r²SCAN+rVV10 predicts that the band of the antisymmetric Si-C stretch of CH3 bonded to Si (mixed with the rock of CH3 bonded to Si; one mode per cell) at the reacting site before the step O-SiMe3* + InMe3 → O-InMe2* + SiMe4 (earlier: SiMe3(NMe2) binds at O-H and loses NMe2 as HNMe2) on α-cristobalite SiO2(101) with 4.9 single silanols per nm² (1.6 nm² cell) (remark: less sure, as it couples to atoms that were held) has a contribution of the assigned motion to the band of 43 %.